First-principles data

Calculations on NaH₃O₂ (Pbca, #61) with HSE06+D3 yield a computed smallest valence-to-conduction band gap at the same k-point of 6.277 eV.
Calculations on a neutral Oᵢ center in Cd₂Zn₅S₅Se₂ (R3m, #160) (42-atom supercell, elemental reference states) with PBEsol+D3(BJ) (remark: doubtful: it includes the strain energy of another functional's geometry) yield a formation enthalpy of 0.36 eV.
Calculations on the (100) surface of Ti2Co (I4/mcm) (8.7 Å film) with r2SCAN+rVV10 yield a density of states N(E) averaged over approximately EF ± 0.2 eV of 1.054 states/eV per atom.
Calculations on a (110)-oriented neptunium monoselenide surface (Fm-3m, #225) (film thickness 6.0 Å) with hybrid DFT (HSE06) yield a net magnetic moment μ of 2.20 μB/atom.
Calculations on an Ag_Pt center (next to 12 Pt) in Pt₇Pd (Fm-3m, #225) (1 in every 28 substituted) with r2SCAN+SOC yield an energy of substitution of 0.24 eV.
Calculations on YGa₆ (P4/nbm, #125) with HISS yield a density of states N(E) averaged over approximately EF ± 0.4 eV of 0.123 states/eV per atom.
Calculations on Rh3Sn (Pm-3m) with r2SCAN+SOC yield a density of states N(E) averaged over approximately EF ± 0.4 eV of 0.987 states/eV per atom.
With HISS, we obtain for a (110)-oriented NbFeIrAl surface (F-43m, #216) (film thickness 8.6 Å) a computed E_gap of 0.00 eV.